Calculated properties

Sn3O2F2 (space group Pbcn); r2SCAN+rVV10; shear modulus: 15 GPa; Young's modulus: 39 GPa
Mg23Ba6 (space group Fm-3m); GGA-PBEsol; computed band gap: 0.0 eV
RhY3C4 (space group Immm); r2SCAN+rVV10; energy of formation: -0.5 eV/atom
Y2La2CsTe5 (space group R-3m); r2SCAN+rVV10; volume: 35 Å³/atom
Au3Hf (space group I4/mmm); r²SCAN; energy of formation: -0.4 eV/atom
Ti3BaO7 (space group P21/m); r²SCAN; density: 4.69 g/cm³; energy above competing phases: 32 meV/atom; cohesive energy: 6.63 eV/atom; vs expt.: Ti3BaO7 (phase not stated): density = 4.7 g/cm³ (pycnometric)
Mg22Li2N7F25 (space group P4/mmm); HSE06; computed band gap: 4.4 eV
Na3Sr2Th3F18 (space group I-43m), (211) surface; r²SCAN; surface energy: 0.7 J/m2
epsilon-ZrH2 (space group I4/mmm); r²SCAN; density: 5.64 g/cm³; energy above competing phases: -58 meV/atom; states at Fermi level: 0.18 per eV per atom; vs expt.: density = 5.61 g/cm³ (fct)
AlCo2Nb2Sb (space group I-42d); r²SCAN; density: 7.60 g/cm³; cohesive energy: 5.11 eV/atom
Nb3AgF18 (space group R-3); HSE06; computed band gap with spin-orbit coupling: 2.91 eV
ZnMgTeSe (space group R3m), H at an interstitial site (H_{i}); the study of a defect (r2SCAN, against HSE06's band edges); defect's formation energy in mid-gap, under the growth that favours it: 2.06 eV
CuHgSi3P5 (space group C2); HSE06; computed least direct gap: 1.28 eV; computed band gap with spin-orbit coupling: 1.19 eV; density: 4.36 g/cm³; energy above competing phases: 16 meV/atom
Al3ScCo2O8 (space group R-3m); r2SCAN+U; shear modulus: 92 GPa; Young's modulus: 239 GPa
AlRu6Ti3Ge2 (space group Immm), (011) slab; r²SCAN; work function: 3.7 eV
chalcopyrite AlCuS2 (space group I-42d); r2SCAN+rVV10; net moment: 0.0 μB/atom